{"compound": "IrAl3", "space_group": "P42/mnm", "system": "193Ir Mössbauer spectrum", "method": "r²SCAN", "ΔEQ(Ir) [mm/s]": 0.45, "main component Vzz of the EFG tensor at Ir [×10²¹ V/m²]": 2.81, "Ir quadrupolar asymmetry parameter ηQ": 0.54}
{"compound": "CoGa2IrO8", "space_group": "Cmmm, orthorhombic", "system": "iridium-193 Mössbauer spectra", "method": "r²SCAN", "ΔEQ(Ir) [mm/s]": -5.66, "main component Vzz of the EFG tensor at Ir [×10²¹ V/m²]": -36.0, "Ir quadrupolar asymmetry parameter ηQ": 0.34}
{"compound": "Pd12Au6Sn", "space_group": "R-3, rhombohedral", "system": "gold-197 Mössbauer spectra", "method": "r²SCAN", "ΔEQ(Au) [mm/s]": -0.13, "main component Vzz of the EFG tensor at Au [×10²¹ V/m²]": -1.17, "Au quadrupolar asymmetry parameter ηQ": 0.47}
{"compound": "Y3Pt2Au", "space_group": "Cmmm, orthorhombic", "system": "gold-197 Mössbauer spectra", "method": "r²SCAN", "ΔEQ(Au) [mm/s]": -0.41, "main component Vzz of the EFG tensor at Au [×10²¹ V/m²]": -3.50, "Au quadrupolar asymmetry parameter ηQ": 0.77}
{"compound": "La2NiIrGa", "space_group": "P4/nmm, tetragonal", "system": "iridium-193 Mössbauer spectra", "method": "r²SCAN", "ΔEQ(Ir) [mm/s]": 2.27, "main component Vzz of the EFG tensor at Ir [×10²¹ V/m²]": 14.7, "Ir quadrupolar asymmetry parameter ηQ": 0.00}
{"compound": "Zr3IrS", "space_group": "Cmcm, orthorhombic", "system": "iridium-193 Mössbauer spectra", "method": "r²SCAN", "ΔEQ(Ir) [mm/s]": 5.23, "main component Vzz of the EFG tensor at Ir [×10²¹ V/m²]": 31.8, "Ir quadrupolar asymmetry parameter ηQ": 0.65}
{"compound": "Cs3Au3Bi2", "space_group": "R-3m, rhombohedral", "system": "gold-197 Mössbauer spectra", "method": "r2SCAN+rVV10", "ΔEQ(Au) [mm/s]": -4.32, "main component Vzz of the EFG tensor at Au [×10²¹ V/m²]": -40.5, "Au quadrupolar asymmetry parameter ηQ": 0.20}
{"compound": "CaLuAuTe3", "space_group": "P21/m, monoclinic", "system": "gold-197 Mössbauer spectra", "method": "r2SCAN+rVV10", "ΔEQ(Au) [mm/s]": 1.25, "main component Vzz of the EFG tensor at Au [×10²¹ V/m²]": 11.1, "Au quadrupolar asymmetry parameter ηQ": 0.58}